DFT results

Within PET-OMat-S (machine-learned potential), Ga4SbP3 [P-43m] is found to have a polycrystalline shear wave velocity of 3.027 km s⁻¹ and a θ_D^el of 351.2 K.

orthorhombic ordered AlP₀.₂As₀.₆Sb₀.₂ [Imm2] was studied in DFT-PBE, where its polycrystalline shear wave velocity equals 3.295 km s⁻¹ and its θ_D^el equals 376.8 K.

Within DFT-PBE, monoclinic ordered Mg₀.₂₅Cd₀.₅Zn₀.₂₅Te [Cm] is found to have a polycrystalline shear wave velocity of 1.708 km s⁻¹ and a θ_D^el of 175.8 K.

orthorhombic ordered Cs₁.₅Rb₁.₅AuGe₄ [Pmm2] was studied in MACE-MPA-0 (machine-learned potential), where its polycrystalline shear wave velocity equals 1.351 km s⁻¹ and its θ_D^el equals 135.8 K.

SnGe2N4 [P21/m] was studied in DFT-PBEsol, where its polycrystalline shear wave velocity equals 3.175 km s⁻¹ and its θ_D^el equals 443.7 K.

Within GFN1-xTB (tight binding), tetragonal Ge₃C [P-4m2] is found to have a polycrystalline shear wave velocity of 2.986 km s⁻¹ and a θ_D^el of 376.5 K.

cubic GeC₇ [P-43m] was studied in SevenNet-0 (machine-learned potential), where its polycrystalline shear wave velocity equals 6.590 km s⁻¹ and its θ_D^el equals 1142 K.

Within DFT-PBE, trigonal Au₃LiRb₂ [P-3m1] is found to have a polycrystalline shear wave velocity of 1.126 km s⁻¹ and a θ_D^el of 115.7 K.

Within GFN1-xTB (tight binding), monoclinic Al₂Ga₄P₃SbAs₂ [Cm] is found to have a polycrystalline shear wave velocity of 2.775 km s⁻¹ and a θ_D^el of 322.8 K.

rhombohedral ordered NaTa₀.₅Nb₀.₅O₃ [R3] was studied in r²SCAN+D3(BJ), where its polycrystalline shear wave velocity equals 2.905 km s⁻¹ and its θ_D^el equals 414.4 K.

Mg3ZnCd2Te6 [Cm] was studied in PET-OMat-S (machine-learned potential), where its polycrystalline shear wave velocity equals 1.712 km s⁻¹ and its θ_D^el equals 176.0 K.

Within DFT-PBE, Ga2Al2AsP3 [Fmm2] is found to have a polycrystalline shear wave velocity of 3.658 km s⁻¹ and a θ_D^el of 434.4 K.